Computed values

| compound | space group | case | functional | remark | result |
|---|---|---|---|---|---|
| Hf4TiN5 | I4/m | (001) surface, 6.7 Å film | r²SCAN+SOC | - | average DOS within approximately ±0.2 eV of the Fermi level 0.321 states/eV per atom |
| tetragonal CaCoSi(100) | P4/nmm | 9.7 Å film | r²SCAN+rVV10 | - | average DOS within approximately ±0.2 eV of the Fermi level 0.772 states/eV per atom |
| monoclinic ordered LiMg₁.₅Cd₀.₅ScTe₄ | C2 | - | r²SCANh | - | calculated energy gap 2.90 eV |
| Ga2Al4P5As | Cm | Sn substituting for Al (site 3 of 4), 1 in 12 | LDA | doubtful: it includes the strain energy of another functional's geometry | substitutional energy 2.02 eV |
| HfNbO4 | P-421m | neutral Hf vacancy, 24-atom cell, from the pure elements | r²SCAN+D3(BJ) | doubtful: it includes the strain energy of another functional's geometry | defect formation energy 3.41 eV |
| rhombohedral Y₈PtGe₃Te₄ | R3̄m | neutral V(Ge) defect, 32-atom cell | GGA-PBEsol | - | average DOS within approximately ±0.4 eV of the Fermi level 0.504 states/eV per atom |
| tetragonal Mg₂TiO₄ | P4₁22 | Mn(Ti) defect, 1 in 4 | GGA-PBEsol | - | substitutional energy 4.11 eV |
| monoclinic Hf₃TaS₄Se₄ | Cm | neutral V(Se) defect (site 4 of 4), 24-atom cell, from the pure elements | TPSS | doubtful: it includes the strain energy of another functional's geometry | defect formation energy 3.63 eV |
| hexagonal Hf₄GaGeC₂ | P6̄m2 | - | LDA (VWN) | - | average DOS within approximately ±0.4 eV of the Fermi level 0.322 states/eV per atom |
| orthorhombic NbIrB₃ | Cmcm | - | GGA-PBEsol | - | calculated energy gap 0.00 eV |
| monoclinic CdSnZnO₃(010) | P2₁/m | 4.4 Å film | HSE06 | - | specific surface energy 0.48 J/m² |
| orthorhombic Ba₈Pt₅ | Amm2 | neutral V(Ba) defect (4-fold site), 26-atom cell, Pt-rich | GGA-PBEsol | - | defect formation energy 0.64 eV |
| MnGaB | Cmmm | (110) surface, 11.1 Å film | GGA-PBEsol | - | vacuum work function 4.63 eV |
| orthorhombic Zr₂ZnAl | Amm2 | - | BEEF-vdW | - | average DOS within approximately ±0.2 eV of the Fermi level 1.168 states/eV per atom; average band velocity magnitude at EF 2.863 10⁵ m/s |
| monoclinic In₃Al₂GaN₅As | Cm | - | r²SCAN | - | average distance from Ga to its 3 nearest neighbors 2.065 angstrom; average distance from Al to its 3 nearest neighbors 1.991 angstrom |
| orthorhombic FeCo₄Pt₅ | Pmmm | - | HSE06 | - | calculated energy gap 0.00 eV |
| monoclinic PtPd₃Te₈ | C2/m | Br(Te) defect (site 2 of 3), 1 in 24 | PET-OMat-S (machine-learned potential) | - | substitutional energy 0.03 eV |
| TiCl2 | R3m | sheet, 2 layers | r²SCAN+D3(BJ) | - | effective mass of electrons 1.51 m0 |
| trigonal MgZn₅S₃Te₃ | P3m1 | neutral V(Te) defect (site 2 of 3), 36-atom cell, from the pure elements | HSE06 | doubtful: it includes the strain energy of another functional's geometry | defect formation energy 2.87 eV |
| monoclinic Y₃Sc₂In₃N₈ | Cm | Mg(Sc) defect (site 2 of 2), 1 in 4 | r²SCAN | - | unit-cell parameter a 21.65 angstrom; b lattice parameter 3.355 angstrom; c-axis length 5.770 angstrom; average distance from the impurity site to the 6 nearest atoms 2.347 angstrom; relative variation of the volume per atom -0.110 % |
| orthorhombic CaNiSi₂(001) | Cmcm | 5.8 Å film | GGA-PBEsol | doubtful | average DOS within approximately ±0.2 eV of the Fermi level 0.691 states/eV per atom |
| monoclinic Pt₅PdCu₆ | P2/m | - | MACE-MPA-0 (machine-learned potential) | - | modulus of rigidity (Hill average) 59.20 GPa; Hill-averaged Young's modulus 158.6 GPa; polycrystalline Poisson's ratio ν (Hill average) 0.340; longitudinal acoustic velocity (polycrystalline average) 4.081 km s⁻¹; polycrystalline transverse sound velocity 2.012 km s⁻¹; Debye temperature derived from elastic moduli 280.1 K |
| cubic Mg₂NbIr | F4̄3m | neutral Mg(Nb) defect, 64-atom cell, from the pure elements | PET-OMAD-S (machine-learned potential) | - | defect formation energy -0.58 eV |
| hexagonal CrRh₅(101̄0) | P6̄2m | 8.0 Å film | GGA-PBEsol | - | calculated energy gap 0.00 eV |
| stannite Cu₂CdSnTe₄ | - | Na(Cu) defect, 1 in 8 | r²SCAN | - | average distance from the impurity site to the 4 nearest atoms 2.900 angstrom; relative variation of the volume per atom 2.694 % |
| tetragonal MgPd₄In₃ | I4/mmm | neutral Pd(In) defect (8-fold site), 32-atom cell | GGA-PBEsol | - | average DOS within approximately ±0.4 eV of the Fermi level 0.373 states/eV per atom |
| orthorhombic CoNi₃Cu₂Al₆ | Amm2 | Ga(Al) defect (next to 6 Al, 2 Cu and 6 Ni), 1 in 12 | SevenNet-l3i5 (machine-learned potential) | - | substitutional energy 0.53 eV |
| CaO2 | C2/c | - | GGA-PBEsol | - | V/N 12.1 Å^3/atom |
| hexagonal Co₂Sn₃(0001) | P6₃/mmc | 18.9 Å film | r²SCAN | - | specific surface energy 0.81 J/m² |
| cubic Cu₂O | Pn3̄m | Sb(Cu) defect, 1 in 16 | r²SCAN | - | unit-cell parameter a 4.324 angstrom; average distance from the impurity site to the 2 nearest atoms 2.249 angstrom; relative variation of the volume per atom 4.947 % |
| orthorhombic TaNbMoP₃(010) | Amm2 | 4.9 Å film | HSE06 | doubtful: the cells may differ in a second way, such as a distortion that only some of them made, so their differences needn't come from the stated change | average DOS within approximately ±0.2 eV of the Fermi level 0.436 states/eV per atom |
| rhombohedral Hf₂Ta₂V₃C₇ | R3̄m | - | optB86b-vdW | doubtful: it includes the strain energy of another functional's geometry | formation enthalpy -0.68 eV atom⁻¹ |